DFT results

Within r²SCAN, KNiAu3(CN)6 [P312, #149] is found to have a V_zz at the C nucleus of -5.79 ×10²¹ V/m².